DFT results

Calculations on the elementary step ZrF₄(ads) + AlI₂(ads) → AlFI₂(ads) + ZrF₃(ads) on Al-terminated D0_23 ZrAl₃(110) with RPBE//rev-vdW-DF2 yield an activation barrier from the separately adsorbed reactants of 0.63 eV.
With rev-vdW-DF2, we obtain for the reaction Ru(EtCp)2* + O* → Ru(cyclo[C(CH2CH3)CCHCHCH])(EtCp)* + OH* on Ru(10-15) precovered with 5.9 O per nm² (cell cross-section 1.69 nm^2) (remark: this method missed its lab check on clean surfaces' barriers; the layer rearranges into a higher form than its reference, and a lower one may exist; an adsorbate's ring lies on the surface, and has nearly left its metal; an adsorbed state may be short-lived; the search may have missed a lower arrangement of the layer) an activation barrier from the separately adsorbed reactants of 1.48 eV.
With rev-vdW-DF2, we obtain for the reaction SiCH3* + H* → CH4* + Si* on Mo/Si-terminated tetragonal MoSi2(110) (remark: this method missed its lab check) an activation barrier from the separately adsorbed reactants of 2.27 eV.
Calculations on the reaction Ru(Cp)* + H* → Ru* + CpH* on Al/Ru-terminated RuAl(110) with rev-vdW-DF2 (remark: this method missed its lab check; only an estimate, as no saddle converged) yield an activation barrier from the separately adsorbed reactants of 2.44 eV.
Calculations on Al(CH₃)₂* + NiCl₂* → Al(CH₃)₂Cl* + NiCl* on Ni(111) with r2SCAN+rVV10//rev-vdW-DF2 (remark: the same calculation in rev-vdW-DF2 missed its lab check; only an estimate, as no saddle converged) yield an activation barrier from the separately adsorbed reactants of 0.29 eV.
Calculations on the reaction HfF₄* + H* → HfF₃* + HF* on the Hf/N-terminated HfN(100) surface with optB88-vdW//rev-vdW-DF2 (remark: the same calculation in rev-vdW-DF2 missed its lab check; a lower path, on which other bonds change too, may exist; freeing the products takes more than this barrier; a lower minimum lies just before the saddle; only an estimate, as no saddle converged; a reactant or product has no intact minimum) yield an activation barrier from the separately adsorbed reactants of 2.84 eV.
With optB88-vdW//rev-vdW-DF2, we obtain for the reaction Si₂H₆* + F* → SiH₃SiH₂* + HF* on the Si/Ti-terminated Ti₅Si₃(0001) surface (remark: the same calculation in rev-vdW-DF2 missed its lab check; the program warned about an electronic state; a much lower path may exist) an activation barrier from the separately adsorbed reactants of 2.96 eV.
Calculations on the reaction Ir(cod)(Cp)* + O* → Ir(cyclo[CCHCHCHCH])(cod)* + OH* on Ir(211) (cod: 1,5-cyclooctadiene) with rev-vdW-DF2 (remark: this method missed its lab check; an adsorbate's ring lies on the surface, and has nearly left its metal; the barrier may be far too high, as the path may not begin at the reactant's lowest pose) yield an activation barrier from the separately adsorbed reactants of 1.58 eV.
Calculations on the surface step MoF₆* + Al* → MoF₅* + AlF* on an Mo(321) slab carrying 5.4 preadsorbed Al atoms per nm² (cell cross-section 1.11 nm^2) with rev-vdW-DF2 (remark: this method missed its lab check on clean surfaces' barriers; a lower minimum lies just before the saddle; further bonds break past the saddle) yield an activation barrier from the separately adsorbed reactants of 0.23 eV.
With RPBE//rev-vdW-DF2, we obtain for the reaction TiF4* + Al* → TiF3* + AlF* on Al-terminated γ-TiAl(110) precovered with 17.5 Al per nm² (1.37 nm² cell) (remark: the barrier may be too low, as DFT didn't follow the whole path) an activation barrier from the separately adsorbed reactants of 0.71 eV.
Calculations on the reaction Rh(cod)(Cp)* + O* → Rh(cod)* + cyclo[CH(O)CHCHCHCH]* on Rh(100) (cod: 1,5-cyclooctadiene) with r2SCAN+rVV10//rev-vdW-DF2 (remark: the same calculation in rev-vdW-DF2 missed its lab check; the path may rise further; the barrier may be too low, as DFT didn't follow the whole path; only an estimate, as no saddle converged) yield an activation barrier from the separately adsorbed reactants of 0.60 eV.
Calculations on the elementary reaction N₂H₄* + I* → NH₂NH* + HI* on ε-TaN(101̄1) with N termination with r2SCAN+rVV10//rev-vdW-DF2 (remark: the same calculation in rev-vdW-DF2 missed its lab check) yield an activation barrier from the separately adsorbed reactants of 1.72 eV.